1. Ge5Sn [I-4m2]: r2SCAN volume 24.8 Å³/atom